Calculated properties

r²SCAN+SOC predicts that electrons in GaNb3O9 in Pmc21 has a Seebeck coefficient α for a doping density of 1e+18/cm³ at 600 K of -713 μV/K, a Seebeck coefficient α for a doping density of 1e+19/cm³ at 600 K of -515 μV/K, a Seebeck coefficient α for a doping density of 1e+20/cm³ at 600 K of -319 μV/K and a Seebeck coefficient α for a doping density of 1e+21/cm³ at 600 K of -135 μV/K.
r²SCAN+SOC predicts that the calcium magnesium bismuth antimonide Ca2MgBiSb in Cmc21, No. 36 (remark: The undoped crystal's own electrons and holes change the coefficient by 10 μV/K or more up to 10¹⁹ per cm³ at 600 K and up to 10¹⁹ at 900 K, and the second set's often at heavier doping and lower temperature too. Those values hang on the gap, and on giving electrons and holes the same relaxation time. r2SCAN usually makes a gap too narrow. HSE06 gives these bands a gap of 0.35 eV) has a thermoelectric power of the undoped crystal at 300 K with density-of-states scattering of 273 μV/K, a thermoelectric power of the undoped crystal at 600 K with density-of-states scattering of 112 μV/K and a thermoelectric power of the undoped crystal at 900 K with density-of-states scattering of 51 μV/K.
r²SCAN predicts that Ag2CdSiSe3S in Cm has a powder SHG coefficient of 17.9 pm/V, a maximum SHG coefficient d for parallel pump and harmonic polarizations of 35.9 pm/V and a Miller's ratio of 0.090 pm/V.
r²SCAN+SOC predicts that conduction electrons in dysprosium aluminate perovskite has a Seebeck coefficient α for a doping density of 1e+18/cm³ at 900 K of -744 μV/K, a Seebeck coefficient α for a doping density of 1e+19/cm³ at 900 K of -546 μV/K, a Seebeck coefficient α for a doping density of 1e+20/cm³ at 900 K of -349 μV/K and a Seebeck coefficient α for a doping density of 1e+21/cm³ at 900 K of -167 μV/K.
r²SCAN+rVV10 gives CdInPS in R3m a square root of the c-axis mean-square displacement (MSD) of S at 298 K of 0.103 Å and a S RMS displacement ⊥ c at 298 K of 0.116 Å.
r²SCAN+U gives majindeite (Mg2Mo3O8) (at 300 kelvin) a phonon thermal conductivity (κph) of 19 W m⁻¹ K⁻¹, a κL (isotopically pure) of 20 W m⁻¹ K⁻¹, a κph with boundary scattering for 100 nm grains of 9.7 W m⁻¹ K⁻¹, a lattice contribution to the thermal diffusivity of 7.1 mm²/s, a volumetric heat capacity at constant volume of 2.70 MJ/(m³ K) and a heat-capacity-weighted mean anharmonic linewidth relative to frequency (%) of 0.81.
r²SCAN predicts that platinum disulfide in Fd-3m, No. 227 has a √⟨u²⟩ per Cartesian component for Pt at 298 K of 0.074 Å and a √⟨u²⟩ per Cartesian component for S at 298 K of 0.086 Å.
r²SCAN predicts that ClGa3Na4O12Si3 sodalite (at 300 kelvin) has a size of cubic forces relative to harmonic forces in per cent for classical thermal motion of 15, a 4ph percentage of the scattering rate of heat-carrying modes of 13 and a percentage contribution of tunneling to thermal conductivity of 10.